Be(0001) on a LiF(110) substrate was studied in r2SCAN+rVV10 with HSE06 band edges, where its electron barrier equals 5.85 eV.
Within r2SCAN+rVV10 with HSE06 band edges, ScSb(100) deposited on cubic ZnS(100), fit 2 (remark: this method failed a lab check: a barrier's change between two metals on one substrate) is found to have an electron barrier of 1.73 eV and a hole barrier of 1.68 eV.
YGe(001) deposited on AlGaN₂(010) [wurtzite (10-10)] was studied in r2SCAN+rVV10 with HSE06 band edges (remark: this method failed a lab check: a barrier's change between two metals on one substrate), where its electron barrier equals 1.62 eV and its hole barrier equals 2.77 eV.
Within r2SCAN+rVV10 with HSE06 band edges, P63/mmc Ti3Al(10-10) on P-31m BaSb2O6(11-20) (remark: this method failed a lab check: a barrier's change between two metals on one substrate) is found to have an electron barrier of 0.557 eV and a hole barrier of 4.31 eV.
Within r2SCAN+rVV10 with HSE06 band edges, Ac(111) deposited on Si(111) (remark: this method failed a lab check: a barrier's change between two metals on one substrate) is found to have an electron barrier of 0.389 eV and a hole barrier of 0.727 eV.
Within r2SCAN+rVV10 with HSE06 band edges, Ni₃Sn₄(100) deposited on InS(100) (remark: this method failed a lab check: a barrier's change between two metals on one substrate) is found to have an electron barrier of 0.129 eV and a hole barrier of 1.76 eV.
Within r2SCAN with HSE06 band edges, a Re/CdZnTe₂(001) stack (remark: this method failed a lab check: a barrier's change between two contacts on one III–V crystal; this method failed a lab check: a barrier's change between two nitrides or other such compounds on Si or Ge) is found to have an electron barrier of 0.919 eV and a hole barrier of 0.558 eV.
MgB₂(101̄1) deposited on MgO(100) was studied in r2SCAN+rVV10 with HSE06 band edges (remark: this method failed a lab check: a barrier's change between two metals on one substrate), where its electron barrier equals 2.05 eV and its hole barrier equals 4.64 eV.
FeNi(001) deposited on SrSnO₃(010) was studied in r2SCAN+rVV10 with HSE06 band edges (remark: this method failed a lab check: a barrier's change between two metals on one substrate), where its electron barrier equals 0.356 eV and its hole barrier equals 3.22 eV.
Nb₂AlC(0001) deposited on GaF₃(011̄2) was studied in r2SCAN+rVV10 with HSE06 band edges (remark: this method failed a lab check: a barrier's change between two metals on one substrate), where its electron barrier equals 0.979 eV and its hole barrier equals 6.78 eV.
Within r2SCAN with HSE06 band edges, an Os/InAs(001) stack (remark: this method failed a lab check: a barrier's change between two contacts on one III–V crystal; this method failed a lab check: a barrier's change between two nitrides or other such compounds on Si or Ge) is found to have an electron barrier of -0.393 eV and a hole barrier of 0.642 eV.
Within r2SCAN+rVV10 with HSE06 band edges, TaAs(103) deposited on CdF₂(111) (remark: this method failed a lab check: a barrier's change between two metals on one substrate) is found to have an electron barrier of 0.302 eV and a hole barrier of 4.92 eV.
Ir(001) on a polar orthorhombic hafnia-structured HfO₂(210) substrate was studied in r2SCAN+rVV10 with HSE06 band edges, where its electron barrier equals 3.26 eV.
Within r2SCAN+rVV10 with HSE06 band edges, In(101) deposited on CoCr₂O₄(111) (remark: this method failed a lab check: a barrier's change between two metals on one substrate) is found to have an electron barrier of 1.69 eV and a hole barrier of 2.17 eV.
Within r2SCAN+rVV10 with HSE06 band edges, P21/m HfTe3(001) on C2/m Ga2O3(100) (remark: this method failed a lab check: a barrier's change between two metals on one substrate) is found to have an electron barrier of 1.12 eV and a hole barrier of 3.04 eV.
Ti(101̄0) deposited on HfSiO₄(110) was studied in r2SCAN+rVV10 with HSE06 band edges (remark: this method failed a lab check: a barrier's change between two metals on one substrate), where its electron barrier equals 1.95 eV and its hole barrier equals 5.34 eV.